formula & space group & system & functional & result \\
\hline
Hf2WAg & #123 & - & r²SCAN+rVV10 & density of electronic states g(E) within roughly 0.2 eV on either side of the Fermi level 0.744 states/eV per atom; avg. Fermi velocity vF 4.329 10⁵ m/s \\
TiZn2Ga & #123 & in the VZn2Ga lattice & PBEsol & density of electronic states g(E) within roughly 0.2 eV on either side of the Fermi level 0.342 states/eV per atom; avg. Fermi velocity vF 5.486 10⁵ m/s; isotropically averaged Drude plasma energy 4.815 eV; basal-plane Drude plasma energy ħω_p 5.020 eV; Drude plasma energy ħω_p along the c axis 4.376 eV; direction-averaged ρλ 13.82 10⁻¹⁶ Ω m² \\
MgSn2 & C2/m & - & PBEsol & density of electronic states g(E) within roughly 0.2 eV on either side of the Fermi level 0.518 states/eV per atom; avg. Fermi velocity vF 10.55 10⁵ m/s; isotropically averaged Drude plasma energy 9.301 eV; direction-averaged ρλ 7.601 10⁻¹⁶ Ω m² \\
ScCu4Al & #216 & - & HSE06 & density of electronic states g(E) within roughly 0.2 eV on either side of the Fermi level 0.101 states/eV per atom; Hill shear modulus 62.60 GPa; isotropic Young's modulus in the Voigt–Reuss–Hill (VRH) scheme 159.5 GPa; elastic tensor component C11 183.8 GPa; elastic tensor component C12 84.81 GPa; elastic tensor component C44 73.24 GPa \\